DFT results

With PBE+U, we obtain for tetragonal RuCr<sub>2</sub>O<sub>6</sub> [No. 136] a volume of 10.5 Å³/atom.

With PBE, we obtain for PrAuCd [P63/mmc] a volume of 24.4 Å³/atom.